Simulation summary

compound; symmetry; case; functional; remark; result
HfZrO4; Pc; Sc on Hf's site next to Si on Hf's site, polar orthorhombic phase, Hf and Zr in alternate (001) planes, charge 0, spin 1/2, about C1 symmetry, nucleus: Zr with 7 O at 2.01 to 2.50 Å, 2.5 Å from the atom with the most spin; hybrid DFT (HSE06); a lower, rearranged state exists; "quadrupole coupling eQVzz/h of ⁹¹Zr -63.5 MHz; field-gradient asymmetry η 0.34; net spin on the atom (in its Voronoi cell) -0.004 electrons; net s spin on the atom (in its PAW sphere) -0.001 electrons; net d spin on the atom (in its PAW sphere) -0.002 electrons"
HF-induced splitting of Si(OH)2F-GeH3 (SiGe model cluster) at its Si–Ge bond under aqueous conditions; -; explicit solvation by 3 further H2O, 1 mol dm⁻³ etchant, by an associative mechanism; ωB97M-V/SMD//B3LYP-D4; "this method missed its lab check; the change with temperature is unreliable; ωB97M-V's barriers for Ge and SiGe are far above those from measured etch rates"; "Gibbs energy barrier at 80 °C (largest rise from the reactants or any minimum reached first) 67.2 kJ/mol; log10 of the Eyring rate per bond in s⁻¹ (80 °C, 1 mol/L of etchant) 2.9"
clean (100) surface of MgO; -; "C atom (in C4F5; bonded to 2 F and C) of reacted hexafluorobutadiene (split into C4F5 (on Mg and O) and F (on Mg)), adsorption density 0.71 nm⁻²"; r²SCAN ΔSCF on r²SCAN+rVV10 geometries; "its lab check passed, but had no case like this; other products may be lower; less sure, as electrons probably drifted into a level that the hole pulls down"; core-level C 1s binding energy (from the vacuum level of the adsorbate-free surface, calibrated to one measured line) 294.43 eV
nitrided SiO2 film on the Si(001) substrate; -; "Si atom (bonded to 1 O at 1.64 Å, 1 N at 1.74 Å and 2 Si at 2.34 to 2.36 Å; bonded to the added O; 1.2 Å into the Si from the interface) at a regular Si-Si bond with added O (charge 0; 1.1 Å into the Si from the interface) in a stack"; PBEsol ΔSCF on HSE06 geometries; "atoms' shifts narrowly missed their lab check; one small model of the interface; the frozen core made Si's shifts 12% too large in test molecules"; "core-level Si 2p binding-energy shift (relative to the mean line inside the Si without the defect) 1.29 eV; initial-state part of the Si 2p shift (relative to the mean line inside the Si without the defect) 0.71 eV; final-state (screening) part of the Si 2p shift (relative to the mean line inside the Si without the defect) 0.58 eV"
amorphous multicomponent oxide with In, Ga and Zn cations in a mole ratio of 1:1:2; -; "Zn atom (with a share of the trapped electrons; neighbours O at 1.95, 2.02 and 2.10 Å; nearest metal In at 2.69 Å; 1.61 Å from the defect) at an O vacancy (charge 0; the missing O was bonded to 2 In and 2 Zn; nearest metals Zn at 1.6 Å, In at 1.9 Å, In at 2.4 Å, Zn at 2.6 Å and Ga at 3.3 Å)"; DFT (r2SCAN); "such values missed their lab check; a learned potential made the glass; the sign means little, as η is near 1"; "quadrupole coupling C_Q of ⁶⁷Zn -14.6 MHz; field-gradient asymmetry η 0.89"
HfC; Fm-3m; Rh on Hf's site; RPBE on r²SCAN geometries; not checked against measurements; solution energy (against bulk Rh and bulk Hf) 4.30 eV
gas-phase reaction RuOF4 + H2O2 → RuO(OOH)F3 + HF; -; -; ωB97M-V//ωB97X-D3(BJ); this method missed its lab check on activation energies; activation enthalpy at 298 K (from separated reactants, singlet path) 0.5 kJ/mol
bare wurtzite ZnO(10-10) surface; -; "surface Zn atom (bonded to 3 O, and to N of the adsorbate; 0.1 Å above the adsorbate-free surface's top heavy atom; one of 2 alike) beside the adsorbed product of the step Sn(NMe2)4 → Sn(NMe2)3* + NMe2*, adsorption density 0.75 nm⁻²"; r²SCAN ΔSCF on r²SCAN+rVV10 geometries; "its lab check passed, but had no case like this; its calibration, in a metal, may not carry over; the product may have lower forms"; core-level Zn 2p3/2 binding energy (from the vacuum level of the adsorbate-free surface, calibrated to one measured line) 1026.02 eV
(101) surface of α-cristobalite SiO2 with a single-silanol density of 4.9 nm⁻²; -; "Hf atom (in C8H20HfN2; bonded to 2 N, and to 2 O of the surface) of the adsorbed product of the step O-Hf(NEt2)3* + H → O-Hf(NEt2)2* + HNEt2 (earlier: Hf(NEt2)4 binds at O-H and loses NEt2 as HNEt2), adsorption density 0.61 nm⁻²"; HSE06 ΔSCF on r²SCAN+rVV10 geometries; "not checked against measurements; the product may have lower forms; about the mean of a spin-split line; less sure for a transition metal in a compound"; core-level Hf 4f7/2 binding-energy shift (relative to Hf bonded to 4 N in gaseous Hf(NEt2)4) 0.35 eV
zb-AlN:Zn,Sn with Zn on 4.17% and Sn on 4.17% of cation sites; -; cell and ions relaxed to zero stress, single Al44Zn2Sn2N48 SQS cell; DFT (LDA); not checked against measurements; lattice constant a 4.372 Å
interstitial carbon near the 4H-SiC(1-100)/SiO2 interface; -; 5.1 Å deep in a-SiO2 from interface 2, coordination 1 O + 1 Si (q = +2), 1 O + 2 Si (q = -2); DFT (r2SCAN); "one site in one model; shallow levels aren't counted; includes a wider rearrangement of the stack; the defect moves or rebonds away from this site"; "stable charge with the Fermi level at the VBM of 4H-SiC 2 e; stable charge with the Fermi level at the CBM of 4H-SiC 0.00 e"
diffusion of the interstitial O along the coincidence interface of C54 TiSi2(001) with N-terminated TiN(111); -; 7 surface cells matched to 19, twisted by 4.2°, TiN under -3.1% and -3.6% strain, shortest axis taken as a and longest as c; RPBE; "the same calculation in r2SCAN missed its lab check; an idealized interface; some host atoms leave their sites in the lowest form"; "migration barrier (along [110]) 1.28 eV; migration barrier (in the plane, perpendicular to [110]) 1.28 eV; migration barrier in the easiest direction minus the bulk's 0.93 eV; migration barrier in the easiest direction minus the bulk's, plus the segregation energy -1.47 eV"
dissociative electron attachment to gas-phase ZrF4(AsH3) giving ZrF3(AsH3)⁻ (a weakly bound complex of fragments) + F; -; -; r²SCAN-D4//ωB97X-D3(BJ); not checked against measurements; thermochemical threshold energy at 0 K 6.00 eV
Ir; No. 225; fluorine-oxygen complex with each atom occupying its own iridium vacancy in an off-centre position, 108-atom host supercell; PBEsol on rescaled r²SCAN geometries; "the same calculation in r2SCAN missed its lab check on indium's pairs in Cu and Ag; may include binding to the vacancies beside the guests; the two sharing one site, which wasn't tried, may be lower; the interaction reaches far, so further shells and periodic images may matter"; binding energy (of the most stable configuration found, positive if they attract) 1.365 eV
a single Ag adatom at a B step (with a triangular microfacet) of Re(0001); -; -; r²SCAN+rVV10; this method missed its lab check on barriers; "hopping barrier on the upper terrace 0.091 eV; hopping barrier along the step's foot 0.380 eV; barrier for descending the step by a hop, from its upper edge 0.309 eV; Ehrlich-Schwoebel barrier by a hop (descent saddle less terrace saddle) 0.275 eV"
hydrogen interstitial (H_i) in the vicinity of the bixbyite In2O3(001)–amorphous Al2O3 interface; -; 7.3 Å deep on the bixbyite In2O3 side of interface 1, +1 charge state bonded to 1 O, -1 charge state bonded to 2 In; hybrid DFT (HSE06); "one site in one model; one charge is only metastable; its depth differs with its charge; this method missed its lab check"; "transition level above valence band of amorphous Al2O3 (+1/-1) 3.89 eV; transition level below conduction band of amorphous Al2O3 (+1/-1) 1.55 eV"